{"formula": "KNiO2", "sg": "C2/m", "case": "double counting: following, kelvin: 600", "xc": "PBEsol+DMFT at 600 K", "magnetic ions' share of the states at the poorer edge of that gap [%]": 45}
{"formula": "Mg2RbSe4Y", "sg": "R-3m", "xc": "r²SCAN+rVV10", "density [g/cm³]": 3.95, "energy above competing phases [meV/atom]": 44, "cohesive energy [eV/atom]": 4.17}
{"formula": "F6Ge2Mg", "sg": "P2_1/c", "xc": "a learned potential, at 300 K with vibrations, on a structure that the potential relaxed and DFT didn't", "volume at 300 K with vibrations by a learned potential [Å³ per atom]": 18.65}
{"formula": "MoSi2-type Al2Os", "xc": "r²SCAN", "bulk modulus [GPa]": 206}
{"formula": "LaSbSc", "sg": "I4/mmm", "xc": "GGA-PBE", "density [g/cm³]": 5.87, "energy above competing phases [meV/atom]": -24, "cohesive energy [eV/atom]": 4.57, "states at Fermi level [per eV per atom]": 1.32}
{"formula": "Ba2Bi", "sg": "I4/mmm", "xc": "r²SCAN", "energy of formation [eV per atom]": -0.99}
{"formula": "CMn2N3", "sg": "R-3m", "xc": "r²SCAN", "energy of formation [eV per atom]": -0.34}
{"formula": "AsCdK", "sg": "P-6m2", "xc": "HSEsol", "calculated band gap [eV]": 0.32}